formula; space group; theory; near-Fermi-level density of states (DOS, window half-width ≈ 0.2 eV) [states/eV per atom]
orthorhombic Zr3WSi2; #42; HSE12s; 0.514